Calculated properties

- one Y atom on free-standing monolayer h-BN with a 21.8° tilt boundary of pentagons and heptagons, with N-N bonds: RPBE on r2SCAN+rVV10 geometries (remark: the same calculation in r2SCAN+rVV10 missed its lab check; the highest hop lies on one face, not in the crossing) transition-state energy for penetration relative to the free atom 0.55 eV, relative energy of the pass-through transition state (zero: adatom on pristine sheet) 0.49 eV
- one S atom on free-standing monolayer 1H-MoS2 with O in place of one S of the upper face: rev-vdW-DF2 on r2SCAN+rVV10 geometries (remark: r2SCAN+rVV10 missed the one such barrier measured; bonds of the sheet break open; the guest pulls one of the sheet's atoms from its place; changing places with one of the sheet's atoms may be far easier; partly strain, at r2SCAN+rVV10's lattice constant) transition-state energy for permeation relative to the free atom 2.89 eV, energy at the transition state for passing through, with respect to adsorption on the pristine sheet 5.02 eV
- one Mo atom on a free-standing trigonal-prismatic (1H) MoS$_2$ monolayer with two adjacent S top-bottom pairs missing: HSE06+rVV10 on r2SCAN+rVV10 geometries (remark: the same calculation in r2SCAN+rVV10 missed its lab check) transition-state energy for penetration relative to the free atom -3.50 eV, relative energy of the pass-through transition state (zero: adatom on pristine sheet) -2.29 eV
- V adatom on free-standing graphene with a F-passivated six-atom pore (one ring missing), one F on each of the 6 rim atoms: r2SCAN+rVV10 (remark: this method missed its lab check) transition-state energy for penetration relative to the free atom -1.27 eV, transition-state energy for passing through the sheet, relative to bulk V 3.64 eV, relative energy of the pass-through transition state (zero: adatom on pristine sheet) -0.19 eV
- one S atom on free-standing bicrystalline graphene with a 21.8° misorientation (pentagon-heptagon tilt boundary): HSE06-D3(BJ) on r2SCAN+rVV10 geometries (remark: r2SCAN+rVV10 missed the one such barrier measured; bonds of the sheet break open; partly strain, at r2SCAN+rVV10's lattice constant) transition-state energy for permeation relative to the free atom 4.48 eV, energy at the transition state for passing through, with respect to adsorption on the pristine sheet 5.01 eV
- Pt on free-standing pristine 1L 1H-WSe$_2$ under +2% biaxial strain (tensile): HSE06+rVV10 on r2SCAN+rVV10 geometries (remark: the same calculation in r2SCAN+rVV10 missed its lab check; the top is a crossing of two electronic states) transition-state energy for penetration relative to the free atom -0.93 eV
- one O atom on suspended monolayer hexagonal BN with a tetravacancy of one N and its three bonded neighbours: r2SCAN+rVV10 (remark: not checked against measurements; roughly relaxed, and needn't be a minimum or a saddle) energy relative to the gas-phase atom at the neck of the widest pore 0.61 eV
- one Y atom on a substrate-free InSe single layer with an isolated Se vacancy in the uppermost Se plane: r2SCAN+rVV10 (remark: this method missed its lab check; may not be converged) transition-state energy for penetration relative to the free atom -3.35 eV, transition-state energy for passing through the sheet, relative to bulk Y 0.98 eV, relative energy of the pass-through transition state (zero: adatom on pristine sheet) 0.15 eV
- Hf adatom on free-standing O-doped 1H-MoTe$_2$ monolayer (one upper-face Te replaced by O): rev-vdW-DF2 on r2SCAN+rVV10 geometries (remark: the same calculation in r2SCAN+rVV10 missed its lab check; the top is a crossing of two electronic states; the atom pulls one of the sheet's from its place) transition-state energy for penetration relative to the free atom -1.81 eV, relative energy of the pass-through transition state (zero: adatom on pristine sheet) 0.04 eV
- one Se atom on a free-standing hexagonal BN monolayer with one N atom and its three nearest neighbours removed and each of the 6 pore-edge atoms saturated by one H: RPBE-D3(0) on r2SCAN+rVV10 geometries (remark: r2SCAN+rVV10 missed the one such barrier measured; partly strain, at r2SCAN+rVV10's lattice constant) transition-state energy for permeation relative to the free atom 0.79 eV, energy at the transition state for passing through, with respect to adsorption on the pristine sheet 1.20 eV
- Sc single atom + V_Se(top) + V_Se(bottom), nearest pair, in free-standing 1T-PtSe$_2$ monolayer: HSE06+rVV10 on r2SCAN+rVV10 geometries (remark: the same calculation in r2SCAN+rVV10 missed its lab check; may not be converged) transition-state energy for penetration relative to the free atom -5.99 eV, relative energy of the pass-through transition state (zero: adatom on pristine sheet) -1.72 eV
- Fe adatom on free-standing O-doped 1H-WS$_2$ monolayer (one upper-face S replaced by O): r2SCAN+rVV10 (remark: this method missed its lab check; the path crosses beside the opening) transition-state energy for penetration relative to the free atom 0.80 eV, transition-state energy for passing through the sheet, relative to bulk Fe 5.69 eV, relative energy of the pass-through transition state (zero: adatom on pristine sheet) 2.46 eV
- one H atom on suspended 1H-WS$_2$ monolayer with a closest-spaced top–bottom pair of S vacancies: rev-vdW-DF2 on r2SCAN+rVV10 geometries (remark: r2SCAN+rVV10 missed the one such barrier measured; partly strain, at r2SCAN+rVV10's lattice constant) transition-state energy for permeation relative to the free atom -1.95 eV, energy at the through-sheet transition state with respect to half a H$_2$ molecule 0.47 eV, energy at the transition state for passing through, with respect to adsorption on the pristine sheet -1.41 eV
- one F atom on suspended 1H-WS$_2$ monolayer with a closest-spaced top–bottom pair of S vacancies: rev-vdW-DF2 on r2SCAN+rVV10 geometries (remark: r2SCAN+rVV10 missed the one such barrier measured; bonds of the sheet break open; partly strain, at r2SCAN+rVV10's lattice constant) transition-state energy for permeation relative to the free atom -0.93 eV, energy at the through-sheet transition state with respect to half a F$_2$ molecule 0.24 eV, energy at the transition state for passing through, with respect to adsorption on the pristine sheet 0.74 eV
- single N atom on free-standing monolayer 1H-MoS$_2$ with O substituting one S in the top layer: HSE06-D3(BJ) on r2SCAN+rVV10 geometries (remark: r2SCAN+rVV10 missed the one such barrier measured; partly strain, at r2SCAN+rVV10's lattice constant) transition-state energy for permeation relative to the free atom 0.39 eV, energy at the through-sheet transition state with respect to half a N$_2$ molecule 5.26 eV, energy at the transition state for passing through, with respect to adsorption on the pristine sheet 1.43 eV
- one H atom on free-standing monolayer h-BN with a four-atom hole (one B and its three neighbours): HSE06-D3(BJ) on r2SCAN+rVV10 geometries (remark: r2SCAN+rVV10 missed the one such barrier measured; bonds of the sheet break open; partly strain, at r2SCAN+rVV10's lattice constant) transition-state energy for permeation relative to the free atom -1.40 eV, energy at the through-sheet transition state with respect to half a H$_2$ molecule 0.86 eV, energy at the transition state for passing through, with respect to adsorption on the pristine sheet -1.38 eV